{"compound": "RbNbWO6", "space_group": "Imma", "method": "r²SCAN", "electron mass parallel to the a-axis [m₀]": 0.67, "conduction-band effective mass along c [m₀]": 1.3, "effective mass of electrons along the crystallographic b axis [m₀]": 1.6}
{"compound": "Na2GePoO6", "space_group": "P-31c", "method": "r²SCAN", "electron effective mass in the ab plane [m₀]": 0.43, "conduction-band effective mass along c [m₀]": 0.96}
{"compound": "SeF4", "space_group": "P212121", "method": "r²SCAN+rVV10", "conduction-band effective mass along c [m₀]": 1.8, "effective mass of electrons along the crystallographic b axis [m₀]": 3.9, "electron mass parallel to the a-axis [m₀]": 5.9}
{"compound": "yttrium oxyorthogermanate", "space_group": "P21/c", "method": "r²SCAN", "effective mass of electrons at an angle of 18° to [101] [m₀]": 0.48, "effective mass of electrons along the crystallographic b axis [m₀]": 0.51, "me* along [10−1] [m₀]": 0.55}
{"compound": "Ni5V2O8(OH)4", "space_group": "C2/m", "method": "r²SCAN+U", "effective mass of electrons at an angle of 22° to [10−1] [m₀]": 7.9, "effective mass of electrons at an angle of 11° to [101] [m₀]": 9.9, "effective mass of electrons along the crystallographic b axis [m₀]": 11}
{"compound": "Cd3AsI2Br", "space_group": "Pm", "method": "r²SCAN+rVV10", "effective mass of electrons along the crystallographic b axis [m₀]": 0.15, "electron effective mass in a direction tilted 15 degrees from the perpendicular to the ab plane [m₀]": 0.19, "me* at 15° from a [m₀]": 0.23}
{"compound": "neodymium formate", "space_group": "R3m", "method": "r²SCAN", "electron effective mass in the ab plane [m₀]": 1.3, "conduction-band effective mass along c [m₀]": 1.6}
{"compound": "Tl2CuF4", "space_group": "I4/mmm", "method": "r²SCAN", "electron effective mass in the ab plane [m₀]": 4.3, "conduction-band effective mass along c [m₀]": 4.6}
{"compound": "Ba2GeF8", "space_group": "C2/m", "method": "r²SCAN", "me* at 13° from a [m₀]": 0.61, "effective mass of electrons along the crystallographic b axis [m₀]": 0.67, "electron effective mass in a direction tilted 13 degrees from the perpendicular to the ab plane [m₀]": 0.68}
{"compound": "La2ZnS4", "space_group": "P21/m", "method": "r²SCAN", "me* at 9° from a [m₀]": 0.44, "electron effective mass in a direction tilted 9 degrees from the perpendicular to the ab plane [m₀]": 0.47, "effective mass of electrons along the crystallographic b axis [m₀]": 0.55}
{"compound": "CdGaCl5", "space_group": "C2/c", "method": "r²SCAN+rVV10", "electron effective mass in a direction tilted 4 degrees from the perpendicular to the ab plane [m₀]": 0.33, "me* at 4° from a [m₀]": 0.44, "effective mass of electrons along the crystallographic b axis [m₀]": 0.55}
{"compound": "Dy3BeCrS7", "space_group": "P63", "method": "r²SCAN", "electron effective mass in the ab plane [m₀]": 9.2, "conduction-band effective mass along c [m₀]": 1.4}
{"compound": "KAgHfS3", "space_group": "P21/m", "method": "r²SCAN", "effective mass of electrons along the crystallographic b axis [m₀]": 0.39, "me* at 7° from a [m₀]": 1.4, "electron effective mass in a direction tilted 7 degrees from the perpendicular to the ab plane [m₀]": 8.7}
{"compound": "K2Pb3F8", "space_group": "C2/m", "method": "r²SCAN", "effective mass of electrons along the crystallographic b axis [m₀]": 0.64, "effective mass of electrons at an angle of 2° to [10−1] [m₀]": 0.73, "electron effective mass in a direction tilted 24 degrees from the perpendicular to the ab plane [m₀]": 0.90}
{"compound": "RbDy2CuSeS3", "space_group": "Cmcm", "method": "r²SCAN", "electron mass parallel to the a-axis [m₀]": 0.31, "effective mass of electrons along the crystallographic b axis [m₀]": 1.1, "conduction-band effective mass along c [m₀]": 3.0}
{"compound": "Al3Sn(BO3)4", "space_group": "R32", "method": "r²SCAN", "electron effective mass in the ab plane [m₀]": 6.4, "conduction-band effective mass along c [m₀]": 2.3}
{"compound": "RbDyZnTe3", "space_group": "Cmcm", "method": "r²SCAN+rVV10", "electron mass parallel to the a-axis [m₀]": 0.22, "conduction-band effective mass along c [m₀]": 1.1, "effective mass of electrons along the crystallographic b axis [m₀]": 2.5}
{"compound": "Rb2CuTaSe4", "space_group": "Fddd", "method": "r²SCAN+rVV10", "electron mass parallel to the a-axis [m₀]": 1.1, "effective mass of electrons along the crystallographic b axis [m₀]": 3.2, "conduction-band effective mass along c [m₀]": 16}
{"compound": "zinc selenate", "space_group": "Pnma", "method": "r²SCAN", "electron mass parallel to the a-axis [m₀]": 0.38, "conduction-band effective mass along c [m₀]": 0.44, "effective mass of electrons along the crystallographic b axis [m₀]": 0.50}
{"compound": "Sr3YbRhO6", "space_group": "R-3c", "method": "r²SCAN", "conduction-band effective mass along c [m₀]": 18}
{"compound": "BaAlPbH", "space_group": "P3m1", "method": "r²SCAN+rVV10", "electron effective mass in the ab plane [m₀]": 0.089, "conduction-band effective mass along c [m₀]": 0.72}
{"compound": "V4O3F9", "space_group": "P1", "method": "r²SCAN+U", "effective mass of electrons at an angle of 16° to [1−1−1] [m₀]": 10, "effective mass of electrons at an angle of 26° to [11−1] [m₀]": 14, "effective mass of electrons at an angle of 28° to [1−11] [m₀]": 49}
{"compound": "C12H13F3N2O5", "space_group": "P1", "method": "r²SCAN+rVV10", "electron mass parallel to the a-axis [m₀]": 1.3, "effective electron mass at 12° to the b* axis [m₀]": 14}
{"compound": "Eu2AmTaO6", "space_group": "P21/c", "method": "r²SCAN", "effective mass of electrons along the crystallographic b axis [m₀]": 14, "me* at 11° from a [m₀]": 15, "electron effective mass in a direction tilted 11 degrees from the perpendicular to the ab plane [m₀]": 22}
{"compound": "NaAsTeO5", "space_group": "P-1", "method": "r²SCAN", "electron effective mass me* (19° off the b-axis) [m₀]": 0.71, "me* at 4° from a [m₀]": 1.2, "electron effective mass in a direction tilted 6 degrees from the perpendicular to the ab plane [m₀]": 2.3}
{"compound": "TaO2Br", "space_group": "Cmcm", "method": "r²SCAN+rVV10", "electron mass parallel to the a-axis [m₀]": 0.28, "conduction-band effective mass along c [m₀]": 0.43}
{"compound": "PoBr", "space_group": "C2/m", "method": "r²SCAN+rVV10", "effective mass of electrons along the crystallographic b axis [m₀]": 0.12, "electron mass parallel to the a-axis [m₀]": 0.29, "effective electron mass along c* [m₀]": 5.6}
{"compound": "BaMnO2", "space_group": "Pnma", "method": "r²SCAN+U", "effective mass of electrons along the crystallographic b axis [m₀]": 0.72, "electron mass parallel to the a-axis [m₀]": 0.73, "conduction-band effective mass along c [m₀]": 0.79}
{"compound": "CsCeTiS4", "space_group": "P21/m", "method": "r²SCAN+rVV10", "effective mass of electrons along the crystallographic b axis [m₀]": 23, "electron mass parallel to the a-axis [m₀]": 24}
{"compound": "silver phosphate", "space_group": "C2/c", "method": "r²SCAN", "electron effective mass in a direction tilted 10 degrees from the perpendicular to the ab plane [m₀]": 0.40, "effective mass of electrons along the crystallographic b axis [m₀]": 0.62, "me* at 10° from a [m₀]": 0.96}
{"compound": "Li4Tm3YSe8", "space_group": "R-3m", "method": "r²SCAN", "electron effective mass in the ab plane [m₀]": 0.44, "conduction-band effective mass along c [m₀]": 0.60}
{"compound": "potassium tetrachlorozincate", "space_group": "Pnma", "method": "r²SCAN+rVV10", "electron mass parallel to the a-axis [m₀]": 0.44, "effective mass of electrons along the crystallographic b axis [m₀]": 0.45, "conduction-band effective mass along c [m₀]": 0.49}